Calculated properties

clean (010)-oriented α-MoO<sub>3</sub> slab, ligand transfer O* + COCl2 → O-COCl* + Cl*, which hands Cl to a top Mo atom (originally bonded to 6 O), 1.29 nm² surface cell by r²SCAN+rVV10 (remark: the slab may be too thin) => length of the newly formed Cl-Mo bond in the product 2.38 Å, length of the newly formed C-O bond in the product 1.33 Å